r2SCAN run on Zn2NCl in P21 finished: ΔEf = -0.65 eV atom⁻¹
r2SCAN run on W2TcAlSi5 in Fmm2, #42 finished: ΔEf = -0.40 eV atom⁻¹
r2SCAN run on Ca2ZnGa2 in Cmcm, #63 finished: ΔEf = -0.48 eV atom⁻¹
r2SCAN run on FeTi2S4 in Fd-3m, #227 finished: ΔEf = -1.29 eV atom⁻¹
r²SCAN+rVV10 run on IrGeP in Pmn2_1, #31 finished: ΔEf = -0.54 eV atom⁻¹
r²SCAN+rVV10 run on Tl2PdCl6 in Fm-3m, #225 finished: ΔEf = -0.98 eV atom⁻¹
r2SCAN run on YPtSi in Pnma, #62, no spin finished: ΔEf = -1.28 eV atom⁻¹
r2SCAN run on Ba2CuRhN2 in Pmmm finished: ΔEf = -0.49 eV atom⁻¹
r2SCAN run on SmMo2Si2C in P4/mmm, #123 finished: ΔEf = -0.49 eV atom⁻¹
r²SCAN+rVV10 run on rhombohedral RbGeI3 in R3m finished: ΔEf = -0.86 eV atom⁻¹
r2SCAN run on praseodymium orthovanadate in I4_1/amd, #141 finished: ΔEf = -3.25 eV atom⁻¹
r2SCAN run on Sr2SF2 in P-3m1, #164 finished: ΔEf = -3.50 eV atom⁻¹
r2SCAN run on Cu3NbSe3S in R3m, #160 finished: ΔEf = -0.64 eV atom⁻¹
r²SCAN+rVV10 run on SrZn2P2 in P-3m1 finished: ΔEf = -0.84 eV atom⁻¹
r2SCAN run on YRhSi in Pnma finished: ΔEf = -1.11 eV atom⁻¹
rev-vdW-DF2 run on PSBr in Pbcm, #57 finished: ΔEf = -0.21 eV atom⁻¹
r2SCAN run on NaCa2ReO6 in R-3, #148 finished: ΔEf = -2.48 eV atom⁻¹
r²SCAN+D4 run on alpha-uranium trioxide in P-3m1, #164 finished: ΔEf = -3.20 eV atom⁻¹; vs measured: UO3 (δ, Pm-3m): formation enthalpy -290 kcal/mol, or -3.14 eV/atom (298 K, solution calorimetry)
r²SCAN+rVV10 run on SrB2O4 in Pbcn finished: ΔEf = -2.95 eV atom⁻¹
r2SCAN run on TbOs2SiC in Cmcm, #63 finished: ΔEf = -0.61 eV atom⁻¹
r2SCAN run on SrHgS2 in C2/m, #12 finished: ΔEf = -1.31 eV atom⁻¹
r2SCAN run on LaGaSe2 in R-3m, #166 finished: ΔEf = -1.45 eV atom⁻¹
r2SCAN run on LuIr2Ge2 in I4/mmm, #139 finished: ΔEf = -0.75 eV atom⁻¹
r2SCAN run on MoGa2 in I4/mmm, #139 finished: ΔEf = 0.09 eV atom⁻¹
r2SCAN run on ScTi2N3 in P-3m1, #164 finished: ΔEf = -2.02 eV atom⁻¹
r²SCAN+rVV10 run on TeO2 in C2/c, no spin finished: ΔEf = -1.11 eV atom⁻¹; vs measured: TeO2 (P41212): formation enthalpy -77.3 kcal/mol, or -1.12 eV/atom (298 K)
r²SCAN+rVV10 run on sulfur dichloride in P-42_1m, #113 finished: ΔEf = -0.20 eV atom⁻¹
r2SCAN run on ThBiSb in Pnma finished: ΔEf = -0.80 eV atom⁻¹
r2SCAN run on Cs2ZnSb4O8 in P-4, #81 finished: ΔEf = -1.49 eV atom⁻¹
r²SCAN+D3 run on MgS2 in Ibam finished: ΔEf = -1.00 eV atom⁻¹
PBEsol run on La3Th in I4/mmm, #139 finished: ΔEf = 0.05 eV atom⁻¹
r2SCAN run on ThIr3B2 in P6/mmm, #191 finished: ΔEf = -0.75 eV atom⁻¹